Simulation summary

compound & space group & method & remark & result \\
\hline
Sc3Ni2Ga & P4/mmm & DFT (r2SCAN) & metallic, and in good metals electrons carry most of the heat & κe (Wiedemann–Franz, 300 K) 32 W/m-K; K/μ 2.22; longitudinal sound velocity 5.58 km/s; transverse speed of sound 2.96 km/s; Debye sound velocity vD 3.31 km/s; θ_Debye 386 K; κL,min 0.98 W/m-K \\
Sr2PdGe & Amm2 & DFT (r2SCAN) & metallic, and in good metals electrons carry most of the heat & κe (Wiedemann–Franz, 300 K) 10 W/m-K; K/μ 2.67; longitudinal sound velocity 3.45 km/s; transverse speed of sound 1.72 km/s; Debye sound velocity vD 1.93 km/s; θ_Debye 187 K; κL,min 0.41 W/m-K \\
MgPdPtSn & F-43m & DFT (r2SCAN) & metallic, and in good metals electrons carry most of the heat & κe (Wiedemann–Franz, 300 K) 46 W/m-K; K/μ 3.80; longitudinal sound velocity 4.14 km/s; transverse speed of sound 1.83 km/s; Debye sound velocity vD 2.06 km/s; θ_Debye 240 K; κL,min 0.66 W/m-K \\
Ta2VB2 & P4/mbm & DFT (r2SCAN) & metallic, and in good metals electrons carry most of the heat & κe (Wiedemann–Franz, 300 K) 77 W/m-K; K/μ 1.32; longitudinal sound velocity 6.70 km/s; transverse speed of sound 4.11 km/s; Debye sound velocity vD 4.54 km/s; θ_Debye 596 K; κL,min 1.6 W/m-K \\
Sr2In3Sn & Cm & DFT (r2SCAN) & metallic, and in good metals electrons carry most of the heat & κe (Wiedemann–Franz, 300 K) 9.8 W/m-K; K/μ 1.95; longitudinal sound velocity 3.35 km/s; transverse speed of sound 1.85 km/s; Debye sound velocity vD 2.06 km/s; θ_Debye 197 K; κL,min 0.40 W/m-K \\
Pd5AgP & P4/mmm & DFT (r2SCAN) & metallic, and in good metals electrons carry most of the heat & κe (Wiedemann–Franz, 300 K) 76 W/m-K; K/μ 3.37; longitudinal sound velocity 4.71 km/s; transverse speed of sound 2.17 km/s; Debye sound velocity vD 2.45 km/s; θ_Debye 294 K; κL,min 0.82 W/m-K \\
NbVMo6 & P4/mmm & DFT (r2SCAN) & metallic, and in good metals electrons carry most of the heat & κe (Wiedemann–Franz, 300 K) 130 W/m-K; K/μ 2.34; longitudinal sound velocity 6.42 km/s; transverse speed of sound 3.35 km/s; Debye sound velocity vD 3.75 km/s; θ_Debye 447 K; κL,min 1.2 W/m-K \\
CaLaPt4 & F-43m & DFT (r2SCAN) & metallic, and in good metals electrons carry most of the heat & κe (Wiedemann–Franz, 300 K) 22 W/m-K; K/μ 2.49; longitudinal sound velocity 4.13 km/s; transverse speed of sound 2.11 km/s; Debye sound velocity vD 2.36 km/s; θ_Debye 262 K; κL,min 0.64 W/m-K \\
YAgIn5 & P4/mmm & DFT (r2SCAN) & metallic, and in good metals electrons carry most of the heat & κe (Wiedemann–Franz, 300 K) 36 W/m-K; K/μ 3.16; longitudinal sound velocity 3.35 km/s; transverse speed of sound 1.58 km/s; Debye sound velocity vD 1.78 km/s; θ_Debye 182 K; κL,min 0.43 W/m-K \\
Fe3Pt4Ag & P4/mmm & DFT (r2SCAN) & metallic, and in good metals electrons carry most of the heat & κe at 300 K (Wiedemann–Franz, PBEsol) 140 W/m-K; K/μ 2.91; longitudinal sound velocity 4.38 km/s; transverse speed of sound 2.12 km/s; Debye sound velocity vD 2.39 km/s; θ_Debye 291 K; κL,min 0.81 W/m-K \\
MnPd4PtP & P4/mmm & DFT (r2SCAN) & metallic, and in good metals electrons carry most of the heat & κe at 300 K (Wiedemann–Franz, PBEsol) 87 W/m-K; K/μ 2.72; longitudinal sound velocity 4.91 km/s; transverse speed of sound 2.44 km/s; Debye sound velocity vD 2.74 km/s; θ_Debye 331 K; κL,min 0.90 W/m-K \\
Ta3Al & Cmcm & DFT (r2SCAN) & metallic, and in good metals electrons carry most of the heat & κe (Wiedemann–Franz, 300 K) 17 W/m-K; K/μ 2.30; longitudinal sound velocity 4.67 km/s; transverse speed of sound 2.45 km/s; Debye sound velocity vD 2.74 km/s; θ_Debye 315 K; κL,min 0.80 W/m-K \\